DFT results

Crystal	Space group	Method	Remark	Magnetic moment [μB/atom]
strontium copper scandium telluride (SrCuScTe₃)	Cmcm, orthorhombic	DFT (r2SCAN)	-	0.00
rock salt germanium telluride	-	r²SCAN+D4	-	0.00
thortveitite (Sc2Si2O7)	C2/m	DFT (r2SCAN)	-	0.00
gallium phosphate	P6₂22, hexagonal	DFT (r2SCAN)	-	0.00
yttrium aluminum nitride (Y₄AlN₃)	P6₃/mmc, hexagonal	DFT (r2SCAN)	-	0.00
rhodium hafnium silicide (Rh₂HfSi)	Cmcm, orthorhombic	DFT (r2SCAN)	-	0.00
Er-Sc-In compound ErScIn	P6₃/mmc, hexagonal	DFT (r2SCAN)	4f moments left out	0.26
zircon-type ScPO4	I41/amd	DFT (r2SCAN)	-	0.00
calcium aluminum arsenide (Ca₃Al₂As₄)	C2/c, monoclinic	DFT (r2SCAN)	-	0.00
rock salt zirconium nitride	-	DFT (PBEsol)	-	0.00
Zr-Mo-In compound Zr₂MoIn	P4/mmm, tetragonal	DFT (r2SCAN)	-	0.00
Zr-In compound ZrIn₃	I4/mmm, tetragonal	DFT (r2SCAN)	-	0.00
SrPtGa	P213	DFT (r2SCAN)	-	0.00
scandium zirconium nitride (ScZrN₂)	R3̄m, rhombohedral	DFT (r2SCAN)	-	0.00
barium tetratitanate	Pmmn, orthorhombic	DFT (r2SCAN)	-	0.00
SrTi₂Sb₂O	P4/mmm, tetragonal	DFT (r2SCAN)	-	0.00